When the TaMoN(0 0 1) surface (space group No. 129) (slab: large) is calculated with RPBE, the RPBE adsorption energy of F is -1.576 eV.
When the Pt₅ZnAl₂(2 2 1) surface (space group No. 65) (slab: large) is calculated with RPBE, the RPBE adsorption energy of F is -0.842 eV.